First-principles data

At the r2SCAN ΔSCF on r2SCAN+rVV10 geometries level, a surface O atom (bonded to H and Si, and to In of the adsorbate; donating an H bond to O; level with the adsorbate-free surface's top heavy atom) beside intact adsorbed InMe3 on α-quartz SiO2(10-10) (vicinal silanol density 7.6 nm⁻²) (coverage 0.76 × 10¹⁴ cm⁻²) (remark: its lab check passed, but had no case like this) shows a core-level O 1s binding energy (from the vacuum level of the adsorbate-free surface, calibrated to one measured line) of 538.35 eV, a core-level O 1s binding-energy shift (relative to the substrate's own line) of 0.24 eV, an initial-state part of the O 1s shift (relative to the substrate's own line) of 0.17 eV and a final-state (screening) part of the O 1s shift (relative to the substrate's own line) of 0.07 eV.
According to HSE06 ΔSCF on r2SCAN+rVV10 geometries, an O atom (in C4H10O2Si; bonded to C and Si; accepting an H bond from O; one of 2 alike) of the adsorbed product of the step O-H* + O-Si(OEt)3* → (O)2Si(OEt)2* + EtOH (earlier: Si(OEt)4 binds at O-H and loses OEt as EtOH) on hydroxylated α-Al2O3(0001) (15.3 bridging OH/nm²) (coverage 0.73 × 10¹⁴ cm⁻²) (remark: its lab check passed, but had no case like this; the product may have lower forms) has a core-level O 1s binding energy (from the vacuum level of the adsorbate-free surface, calibrated to one measured line) of 536.62 eV and a core-level O 1s binding-energy shift (relative to the substrate's own line) of 2.46 eV.
At the HSE06 ΔSCF on r2SCAN+rVV10 geometries level, a surface O atom (bonded to H and 2 Hf; donating an H bond to O; 0.3 Å below the adsorbate-free surface's top heavy atom) beside reacted HBr (split into Br (on Hf) and H (on O)) on monoclinic HfO2(001) hydroxylated to 7.6 bridged OH groups/nm² (coverage 0.95 × 10¹⁴ cm⁻²) (remark: its lab check passed, but had no case like this; other products may be lower) shows a core-level O 1s binding energy (from the vacuum level of the adsorbate-free surface, calibrated to one measured line) of 536.25 eV and a core-level O 1s binding-energy shift (relative to the substrate's own line) of 0.94 eV.
According to PBEsol ΔSCF on r2SCAN+rVV10 geometries, an O atom (bonded to C, and to Ti of the surface) of intact adsorbed acetone on clean anatase TiO2(101) surface (coverage 0.86 × 10¹⁴ cm⁻²) has a core-level O 1s binding energy (from the vacuum level of the adsorbate-free surface, calibrated to one measured line) of 538.26 eV and a core-level O 1s binding-energy shift (relative to the substrate's own line) of 2.59 eV.
At the r2SCAN ΔSCF on r2SCAN+rVV10 geometries level, a surface O atom (bonded to 3 Zn, and to C of the adsorbate; 0.3 Å below the adsorbate-free surface's top heavy atom) beside intact adsorbed HCOOH on bare wurtzite ZnO(10-10) (coverage 0.75 per nm²) (remark: at best metastable, as a reacted form is lower) shows a core-level O 1s binding energy (from the vacuum level of the adsorbate-free surface, calibrated to one measured line) of 536.72 eV, a core-level O 1s binding-energy shift (relative to the substrate's own line) of 1.26 eV, an initial-state part of the O 1s shift (relative to the substrate's own line) of 0.67 eV and a final-state (screening) part of the O 1s shift (relative to the substrate's own line) of 0.59 eV.
According to HSE06 ΔSCF on r2SCAN+rVV10 geometries, a surface O atom (bonded to 2 Zr, and to Al of the adsorbate; 0.2 Å below the adsorbate-free surface's top heavy atom) beside the adsorbed product of the step O-H* + AlMe2(OiPr) → O-AlMe(OiPr)* + CH4 on hydroxylated monoclinic ZrO2(001), with 7.5 bridging OH per nm² (coverage 0.93 per nm²) (remark: its lab check passed, but had no case like this; the product may have lower forms) has a core-level O 1s binding energy (from the vacuum level of the adsorbate-free surface, calibrated to one measured line) of 535.47 eV and a core-level O 1s binding-energy shift (relative to the substrate's own line) of 0.42 eV.
According to r2SCAN ΔSCF, an O atom (bonded to 2 Hf at 1.90 to 1.97 Å with an angle of 132°; 2.3 Å from the defect's centre; 2.3 Å into the amorphous HfO2 from the electrode's outer plane) at a Ti vacancy (in the electrode's outer plane) in a stack of amorphous HfO2 between TiN(001) electrodes (remark: atoms' shifts narrowly missed their lab check; one small model of the interface; the stack has a lower, rebuilt form; the oxide's binding energies are probably too high) has a core-level O 1s binding energy (from the Fermi level, calibrated to one measured line) of 530.06 eV.
According to HSE06 ΔSCF on r2SCAN+rVV10 geometries, a surface O atom (bonded to H and Al; accepting an H bond from O, donating an H bond to O; level with the adsorbate-free surface's top heavy atom) beside intact adsorbed H2O on AlN(0001) with 75% OH and 25% H2O on the top-layer Al sites (coverage 1.00 × 10¹⁴ cm⁻²) (remark: its lab check passed, but had no case like this; the slab has an unscreened polarization field; the surface is metastable, as it has a lower form; the slab's own field lowers the top's lines by roughly 0.55 eV against the substrate's) has a core-level O 1s binding energy (from the vacuum level of the adsorbate-free surface, calibrated to one measured line) of 536.48 eV.